compound  case  theory  remark  result
isolated neutral Sr–Ru atom pair  lowest state found, referenced to the free atoms  scalar-relativistic ωB97M-V  not checked against measurements; the basis may hold a barely bound electron too tightly  pair potential V(r) at r = 0.4 Å 4861.8 eV
isolated neutral P–Ti atom pair  lowest state found, referenced to the free atoms  scalar-relativistic LDA  not checked against measurements  pair potential V(r) at r = 0.15 Å 11350.7 eV; pair potential V(r) at r = 0.2 Å 6496.9 eV; pair potential V(r) at r = 0.25 Å 4133.1 eV; pair potential V(r) at r = 0.3 Å 2809.0 eV; pair potential V(r) at r = 0.35 Å 1915.8 eV; pair potential V(r) at r = 0.4 Å 1344.6 eV
isolated neutral Ca–Y atom pair  lowest state found, referenced to the free atoms  scalar-relativistic CCSD(T)  not checked against measurements  pair potential V(r) at r = 1.5 Å 22.56 eV; pair potential V(r) at r = 1.6 Å 16.07 eV; pair potential V(r) at r = 1.8 Å 8.477 eV; pair potential V(r) at r = 2 Å 4.734 eV; pair potential V(r) at r = 2.6 Å 0.959 eV; pair potential V(r) at r = 2.8 Å 0.489 eV
an isolated pair of neutral He and Pt atoms  lowest electronic state found, relative to the separate atoms  scalar-relativistic PBE0  not checked against measurements; lacks spin-orbit coupling, which matters here  pair potential V(r) at r = 0.6 Å 140.8 eV; pair potential V(r) at r = 0.7 Å 80.33 eV; pair potential V(r) at r = 0.8 Å 46.71 eV; pair potential V(r) at r = 0.9 Å 27.21 eV; pair potential V(r) at r = 1 Å 15.69 eV; pair potential V(r) at r = 1.1 Å 8.902 eV
isolated neutral Xe–La atom pair  lowest state found, referenced to the free atoms  scalar-relativistic CCSD(T)  not checked against measurements; less sure, as one determinant describes the pair poorly  pair potential V(r) at r = 1.1 Å 246.9 eV; pair potential V(r) at r = 1.4 Å 94.06 eV
an isolated pair of neutral H and Pb atoms  lowest electronic state found, relative to the separate atoms  scalar-relativistic LDA  not checked against measurements  pair potential V(r) at r = 0.3 Å 557.3 eV; pair potential V(r) at r = 0.35 Å 386.6 eV; pair potential V(r) at r = 0.4 Å 274.9 eV
isolated neutral Ga–Cs atom pair  lowest state found, referenced to the free atoms  scalar-relativistic MP2  not checked against measurements  pair potential V(r) at r = 2.8 Å -0.157 eV
isolated neutral F–Bi atom pair  lowest state found, referenced to the free atoms  scalar-relativistic PBE0  not checked against measurements; lacks spin-orbit coupling, which matters here  pair potential V(r) at r = 0.9 Å 148.6 eV; pair potential V(r) at r = 1 Å 93.33 eV; pair potential V(r) at r = 1.1 Å 56.67 eV; pair potential V(r) at r = 1.2 Å 33.17 eV; pair potential V(r) at r = 1.3 Å 18.33 eV; pair potential V(r) at r = 1.4 Å 9.074 eV
isolated neutral Si–Re atom pair  lowest state found, referenced to the free atoms  scalar-relativistic PBE0  not checked against measurements; lacks spin-orbit coupling, which matters here  pair potential V(r) at r = 0.9 Å 186.1 eV; pair potential V(r) at r = 1 Å 116.7 eV; pair potential V(r) at r = 1.1 Å 73.75 eV; pair potential V(r) at r = 1.2 Å 47.19 eV; pair potential V(r) at r = 1.3 Å 29.96 eV; pair potential V(r) at r = 1.4 Å 18.19 eV
isolated neutral Cl–Ge atom pair  lowest state found, referenced to the free atoms  scalar-relativistic Hartree-Fock  not checked against measurements  pair potential V(r) at r = 0.2 Å 10207.3 eV; pair potential V(r) at r = 0.25 Å 6299.6 eV; pair potential V(r) at r = 0.3 Å 4064.5 eV; pair potential V(r) at r = 0.35 Å 2755.6 eV; pair potential V(r) at r = 0.4 Å 1955.2 eV; pair potential V(r) at r = 0.45 Å 1440.4 eV
isolated neutral Be–Bi atom pair  lowest state found, referenced to the free atoms  scalar-relativistic r²SCAN  not checked against measurements; lacks spin-orbit coupling, which matters here  pair potential V(r) at r = 1.4 Å 11.35 eV; pair potential V(r) at r = 1.5 Å 7.325 eV; pair potential V(r) at r = 1.6 Å 4.477 eV; pair potential V(r) at r = 1.8 Å 1.134 eV; pair potential V(r) at r = 2 Å -0.304 eV; pair potential V(r) at r = 2.2 Å -0.853 eV
an isolated pair of neutral Fe and Co atoms  lowest electronic state found, relative to the separate atoms  scalar-relativistic ωB97M-V  not checked against measurements  pair potential V(r) at r = 0.25 Å 7588.9 eV; pair potential V(r) at r = 0.3 Å 4892.3 eV; pair potential V(r) at r = 0.35 Å 3327.6 eV; pair potential V(r) at r = 0.4 Å 2359.9 eV; pair potential V(r) at r = 0.45 Å 1628.6 eV; pair potential V(r) at r = 0.5 Å 1131.8 eV
an isolated pair of neutral Xe and Lu atoms  lowest electronic state found, relative to the separate atoms  scalar-relativistic r²SCAN  not checked against measurements  pair potential V(r) at r = 0.9 Å 462.5 eV; pair potential V(r) at r = 1 Å 300.4 eV; pair potential V(r) at r = 1.1 Å 200.2 eV; pair potential V(r) at r = 1.2 Å 135.3 eV; pair potential V(r) at r = 1.3 Å 93.68 eV; pair potential V(r) at r = 1.4 Å 65.30 eV
an isolated pair of neutral Cu and Bi atoms  lowest electronic state found, relative to the separate atoms  scalar-relativistic MP2  not checked against measurements; lacks spin-orbit coupling, which matters here  pair potential V(r) at r = 1.8 Å 3.210 eV; pair potential V(r) at r = 2 Å -0.144 eV; pair potential V(r) at r = 2.2 Å -1.381 eV
isolated neutral He–Lu atom pair  lowest state found, referenced to the free atoms  scalar-relativistic ωB97M-V  not checked against measurements  pair potential V(r) at r = 1.4 Å 4.605 eV; pair potential V(r) at r = 1.5 Å 3.092 eV; pair potential V(r) at r = 1.6 Å 2.104 eV; pair potential V(r) at r = 1.8 Å 1.050 eV; pair potential V(r) at r = 2 Å 0.603 eV; pair potential V(r) at r = 2.2 Å 0.393 eV
isolated neutral Cl–Cu atom pair  lowest state found, referenced to the free atoms  scalar-relativistic r²SCAN  not checked against measurements  pair potential V(r) at r = 1.8 Å -3.311 eV
isolated neutral Al–Cr atom pair  lowest state found, referenced to the free atoms  scalar-relativistic PBE0  not checked against measurements  pair potential V(r) at r = 0.15 Å 10730.1 eV; pair potential V(r) at r = 0.2 Å 6125.7 eV; pair potential V(r) at r = 0.25 Å 3877.2 eV; pair potential V(r) at r = 0.3 Å 2639.3 eV; pair potential V(r) at r = 0.35 Å 1792.4 eV; pair potential V(r) at r = 0.4 Å 1246.1 eV
an isolated pair of neutral Pt atoms  lowest electronic state found, relative to the separate atoms  scalar-relativistic Hartree-Fock  not checked against measurements; lacks spin-orbit coupling, which matters here  pair potential V(r) at r = 2 Å 2.510 eV; pair potential V(r) at r = 2.2 Å 0.443 eV
isolated neutral Rb–Zr atom pair  lowest state found, referenced to the free atoms  scalar-relativistic Hartree-Fock  not checked against measurements  pair potential V(r) at r = 0.7 Å 738.4 eV; pair potential V(r) at r = 0.8 Å 470.5 eV; pair potential V(r) at r = 0.9 Å 310.6 eV; pair potential V(r) at r = 1 Å 208.9 eV; pair potential V(r) at r = 1.1 Å 143.6 eV; pair potential V(r) at r = 1.2 Å 98.70 eV
isolated neutral Mg–Zn atom pair  lowest state found, referenced to the free atoms  scalar-relativistic MP2  not checked against measurements  pair potential V(r) at r = 1.1 Å 38.59 eV; pair potential V(r) at r = 1.2 Å 26.31 eV; pair potential V(r) at r = 1.3 Å 18.60 eV; pair potential V(r) at r = 1.4 Å 13.52 eV; pair potential V(r) at r = 1.5 Å 10.02 eV; pair potential V(r) at r = 1.6 Å 7.556 eV
isolated neutral As–Ta atom pair  lowest state found, referenced to the free atoms  scalar-relativistic PBE0  not checked against measurements; lacks spin-orbit coupling, which matters here  pair potential V(r) at r = 1.6 Å 10.28 eV; pair potential V(r) at r = 1.8 Å 0.968 eV; pair potential V(r) at r = 2 Å -2.669 eV; pair potential V(r) at r = 2.2 Å -3.566 eV
isolated neutral H–Hf atom pair  lowest state found, referenced to the free atoms  scalar-relativistic Hartree-Fock  not checked against measurements  pair potential V(r) at r = 0.3 Å 487.5 eV; pair potential V(r) at r = 0.35 Å 333.4 eV; pair potential V(r) at r = 0.4 Å 236.6 eV
isolated neutral Mo–Hg atom pair  lowest state found, referenced to the free atoms  scalar-relativistic LDA  not checked against measurements  pair potential V(r) at r = 1.5 Å 33.02 eV; pair potential V(r) at r = 1.6 Å 22.28 eV; pair potential V(r) at r = 1.8 Å 9.762 eV; pair potential V(r) at r = 2 Å 3.899 eV; pair potential V(r) at r = 2.2 Å 1.119 eV; pair potential V(r) at r = 2.4 Å -0.075 eV
isolated neutral Rb–I atom pair  lowest state found, referenced to the free atoms  scalar-relativistic ωB97M-V  not checked against measurements  pair potential V(r) at r = 2.2 Å 2.158 eV; pair potential V(r) at r = 2.4 Å -0.779 eV; pair potential V(r) at r = 2.6 Å -2.363 eV